Calculated properties

Calculations on a neutral silver vacancy defect in AgCa$_{4}$AsSe$_{2}$ [I4/mmm, #139] with r2SCAN+rVV10 with the RPA's correction yield a RPA-corrected E$_{f}$(V_Ag) of 0.07 eV.